Calculated properties

According to HSE06, an Al(Pd) center (4-fold site) in hexagonal Pd₂Ge (doped with 16.7% aluminum) has a density of states within about 0.4 eV of the Fermi level of 0.347 states/eV per atom.
At the HISS level, a Hᵢ (q = 0) center in NbWMo₂C₂ in P2₁ (24 atoms/cell) shows a density of states within about 0.4 eV of the Fermi level of 0.359 states/eV per atom.